Computed values

When FeAl (space group P4/mmm) is calculated with r2SCAN, the interband ε2 averaged over 800–2500 nm is 25.

We ran r²SCAN+rVV10 on Bi2CoLa6 (space group Amm2) and found that its principal EFG component Vzz at the Co site is 1.08 ×10²¹ V/m², its electric field gradient asymmetry η at the cobalt nucleus is 0.73, its magnitude of the Co quadrupole coupling constant is 11.0 MHz, its maximum cobalt nuclear quadrupole resonance (NQR) frequency is 2.23 MHz, its principal EFG component Vzz at the Bi site is -5.52 ×10²¹ V/m² and its electric field gradient asymmetry η at the bismuth nucleus is 0.86.

When CaSb2Zr (space group R-3m) is calculated with r²SCAN+rVV10, the elastic modulus c11 is 104 GPa, the elastic modulus c12 is 31.0 GPa, the elastic modulus c13 is 46.5 GPa, the elastic modulus c33 is 92.2 GPa, the elastic modulus c44 is 50.9 GPa and the elastic modulus c14 is 21.5 GPa.

We ran r2SCAN on Ba7Br2O15Ru4 (space group R-3m) and found that its average net Bader charge per Ba atom is 1.60 e, its average net Bader charge per Ru atom is 1.90 e, its average net Bader charge per O atom is -1.15 e and its average net Bader charge per Br atom is -0.82 e.

We ran r2SCAN on InSn4 (space group Cmmm) and found that its real part of the dielectric function at 633 nm is -38 and its imaginary dielectric function ε2(633 nm) is 31.

We ran r2SCAN on Cs2H6Pt (space group Fm-3m) and found that its K0 is 14 GPa.

When AlCu6GaSr2 (space group R-3m) is calculated with r2SCAN, the g(EF) is 0.44 per eV per atom.

When BrCl7Nb3 (space group Cm) is calculated with r²SCAN+rVV10, the pressure derivative of the band gap is -19.4 meV/GPa, the theoretical volume deformation potential of the band gap aV is 0.46 eV, the theoretical slope of the minimum direct gap vs. ln(V/V0) is 0.04 eV, the log-log slope of magnetic moment versus volume is 0.07 and the B is 23.6 GPa.